DFT results

Task: estimate the PET-MAD-S 1.6 (machine-learned potential) result for ordered Sc0.8Ga0.2N (R-3m).
Answer: second-order elastic constant C44 121.3 GPa, VRH Poisson's ratio 0.234, polycrystalline longitudinal sound velocity 8.997 km/s, isotropic aggregate VS 5.301 km/s and θD from the mean sound velocity 789.6 K

Task: estimate the PBE result for Pb2SnTiO6 (P4mm) (+2.4% uniaxial strain along [110]).
Answer: ⟨ε⊥⟩ -0.973 %

Task: estimate the PBE result for Ti3TaNb4Ru8 (P4mm) (at 16 GPa).
Answer: average volume per atom 14.5 Å³ per atom

Q: What does HSE06@PBE give for ordered Cd0.5Zn0.5S (P-4m2) (+1.5% (001) biaxial strain)?
A: The theoretical direct gap Eg,dir is 2.516 eV.

Q: What does PBEsol give for HfTiO4 (P-4m2) (at 5 GPa)?
A: The average volume per atom is 10.0 Å³ per atom.

Task: estimate the PET-MAD-S 1.6+D3(BJ) (machine-learned potential) result for In4TeSe2S (P3m1) (remark: without LO-TO splitting).
Answer: top zone-centre optical mode 259 cm-1

Task: estimate the PBE0 result for Hf3TiO8 (P-43m).
Answer: theoretical direct gap Eg,dir 5.861 eV

Task: estimate the r²SCAN result for the chromium molybdenum nitride CrMoN2 (Cm).
Answer: DOS within ~0.4 eV of EF 0.488 states/eV per atom

Task: estimate the PBE result for TiSiO4 (Cmmm) (remark: doubtful).
Answer: wavenumber of the lowest-lying optical phonon at the Brillouin zone centre (negative if imaginary) 25.45 cm-1

Experimentally, unstrained AuIn (phase not stated) has a band gap of 0 eV (a metal, no gap).
Q: What does PBE give for AuIn (P3m1) (-1% biaxial strain in the (0001) plane)?
A: The theoretical VBM–CBM gap is 0.00 eV.

Task: estimate the r²SCAN result for Si4C3Ge (Amm2).
Answer: DOS within ~0.2 eV of EF 0.093 states/eV per atom

Task: estimate the PBEsol result for SnPbSSe (R3m) (-2% (0001) biaxial strain).
Answer: theoretical VBM–CBM gap 0.00 eV

Task: estimate the optB88-vdW result for the aluminum indium gallium selenide Al2InGaSe6 (P-3m1).
Answer: ΔHf -0.62 eV/atom

Task: estimate the PBE result for the zirconium ruthenium carbide ZrRuC (P-62m) (+2.4% (11-20) biaxial strain).
Answer: lattice constant a 6.416 angstrom, c-axis lattice parameter 3.386 angstrom, ρ 8.612 g/cc, average nearest-neighbor distance 2.387 angstrom, shortest C–neighbor distance in the first coordination shell 2.211 angstrom and longest C bond length in the first coordination shell 2.582 angstrom

Q: What does PBE give for the cobalt nickel silicide CoNiSi4 (C2/m)?
A: The DOS within ~0.4 eV of EF is 0.199 states/eV per atom.

Task: estimate the PBE result for the barium aluminum hafnium oxide BaAl2HfO6 (P4/mmm) (at p = 7.5 GPa).
Answer: CBM effective mass 0.53 m_e